DFT results

Crystal, Symmetry, Case, Method, Result
zircon-type bismuth vanadate, -, +2.25% (001) biaxial strain, DFT-PBEsol, "energy relative to the unstrained cell 7.637 meV/atom; mean in-plane stress, positive in tension 3.583 GPa"
KAsF6, R-3, +1.5% uniaxial strain along [0001], DFT (LDA), "energy relative to the unstrained cell 0.621 meV/atom; uniaxial stress, positive in tension 1.014 GPa"
LiTlZrF6, "P312, #149", -3% (0001) biaxial strain, AM05, "energy relative to the unstrained cell 4.835 meV/atom; mean in-plane stress, positive in tension -1.546 GPa"
CdGa4P4Se, R3m, +1.8% shear strain between [1-100] and [11-20], DFT (r2SCAN), energy relative to the unstrained cell 1.100 meV/atom; shear stress 0.904 GPa
33R-silicon carbide, "R3m, #160", +1.5% (0001) biaxial strain, PET-OMat-S (machine-learned potential), "energy relative to the unstrained cell 8.059 meV/atom; mean in-plane stress, positive in tension 7.972 GPa"
wurtzite ZnS, P63mc, +2% biaxial strain in the (10-10) plane, CHGNet 0.3.0+D3(BJ) (machine-learned potential), "energy relative to the unstrained cell 5.292 meV/atom; mean in-plane stress, positive in tension 2.143 GPa"
Mg4SeTe3, I-42m, "+1.6% biaxial strain in the (001) plane, other dimensions held", DFT-PBEsol, "energy relative to the unstrained cell 3.955 meV/atom; mean in-plane stress, positive in tension 1.249 GPa"
CaPtPb2O6, Cmmm, "+4.5% uniaxial strain along [100], other dimensions held", MS-B86bl, "energy relative to the unstrained cell 16.56 meV/atom; uniaxial stress, positive in tension 8.098 GPa"
barium disulfide, "Immm, #71", +2.4% (010) biaxial strain, DFT (r2SCAN), "energy relative to the unstrained cell 6.142 meV/atom; mean in-plane stress, positive in tension 1.343 GPa"
SiGe, "Pmma, #51", +4.5% (010) biaxial strain, PET-OMat-S (machine-learned potential), "energy relative to the unstrained cell 42.95 meV/atom; mean in-plane stress, positive in tension 6.460 GPa"
rock-salt cadmium sulfide, "Fm-3m, #225", +3% uniaxial deformation along [001], DFT (r2SCAN), "energy relative to the unstrained cell 5.317 meV/atom; uniaxial stress, positive in tension 2.678 GPa"
CdZn4S5, "R3m, #160", [0001]–[11-20] shear strain: +5.4%, PET-OMat-S (machine-learned potential), energy relative to the unstrained cell 4.784 meV/atom; shear stress 1.304 GPa
Hf2ZrSSe5, "Cm, #8", +2% (001) biaxial strain, MACE-MPA-0+D3(BJ) (machine-learned potential), "energy relative to the unstrained cell 7.454 meV/atom; mean in-plane stress, positive in tension 2.420 GPa"
CdAlSbSe, "R3m, #160", -2% (0001) biaxial strain, optB88-vdW, "energy relative to the unstrained cell 7.139 meV/atom; mean in-plane stress, positive in tension -1.961 GPa"
Li2O, Fm-3m, +1.6% uniaxial strain along [110], DFT (LDA), "energy relative to the unstrained cell 0.848 meV/atom; uniaxial stress, positive in tension 2.706 GPa"
WZ indium phosphide, -, "(11-20) in-plane biaxial strain of -2.4%, no out-of-plane cell relaxation", DFT-PBEsol, "energy relative to the unstrained cell 15.80 meV/atom; mean in-plane stress, positive in tension -4.193 GPa"
BaScSiF, "P4/nmm, #129", "(100) in-plane biaxial strain of +1.5%, no out-of-plane cell relaxation", MACE-MPA-0 (machine-learned potential), "energy relative to the unstrained cell 3.416 meV/atom; mean in-plane stress, positive in tension 1.382 GPa"
BaSr2ZrAl2O9, "P-3m1, #164", +0.5% (0001) biaxial strain, PET-OMat-S (machine-learned potential), "energy relative to the unstrained cell 0.523 meV/atom; mean in-plane stress, positive in tension 1.321 GPa"
Zn4S3Te, R3m, "-4.5% uniaxial strain along [0001], other dimensions held", DFT (LDA), "energy relative to the unstrained cell 19.18 meV/atom; uniaxial stress, positive in tension -6.613 GPa"
silver fluoride, "P63/mmc, #194", -1.2% (0001) biaxial strain, PET-OMat-S (machine-learned potential), "energy relative to the unstrained cell 0.411 meV/atom; mean in-plane stress, positive in tension -0.379 GPa"
wolframite-type gallium tantalate, -, +0.5% uniaxial deformation along [100], MACE-MPA-0 (machine-learned potential), "energy relative to the unstrained cell 0.170 meV/atom; uniaxial stress, positive in tension 0.989 GPa"
CsRbMg3SiAs4, "P2, #3", [010]–[100] shear strain: +1.5%, PET-OMAD-S (machine-learned potential), energy relative to the unstrained cell 0.497 meV/atom; shear stress 0.378 GPa
Al3AsSb2, "I-4m2, #119", -3% uniaxial deformation along [001], DFT (r2SCAN), "energy relative to the unstrained cell 4.810 meV/atom; uniaxial stress, positive in tension -1.821 GPa"
Ca2YS3, "P-3m1, #164", -3% uniaxial deformation along [0001], PET-OMat-S (machine-learned potential), "energy relative to the unstrained cell 5.774 meV/atom; uniaxial stress, positive in tension -2.698 GPa"